metallic rhodium in Fm-3m, no. 225, step running along the [010] direction on the (100) facet, unreconstructed, one layer high, from the vicinal (501) surface with terraces 9.4 Å wide, for the Rh atom with 9 neighbours within 3.20 Å by GGA-PBEsol => outward displacement from the bulk site (normal to the vicinal surface) -0.01 Å, mean change in its bond lengths from the bulk -0.8 %, centre of its occupied d states (relative to the Fermi level) -2.61 eV
the intermediate in the aqueous cleavage of the Si-H bond of SiH(SiH3)2-H (a cluster model of silicon) by OH⁻, no further explicit waters, etchant at 1 mol/L, associative path; at this point: adduct by ωB97M-V/SMD//B3LYP-D4 => Si-H Wiberg bond order (bond to the leaving group) 0.90, intrinsic atomic orbital charge on the central Si 0.67 e, intrinsic atomic orbital charge on the leaving H -0.18 e, Si-O Wiberg bond order (new bond) 0.52
gaseous Ta(NH2)4, name: tetraamidotantalum by ωB97X-D3(BJ) => zero-point energy 2.719 eV
N on O's site in amorphous Ga-Zn oxide (Ga:Zn = 1:1), at an O site originally bonded to Ga at 1.80 Å, Zn at 1.85 Å, Zn at 1.96 Å by r²SCAN (remark: a learned potential made the glass; not checked against measurements, and a related check on crystals missed; the RPA puts such levels lower in energy; one site in one model) => transition level below conduction band (+1/-1) 1.00 eV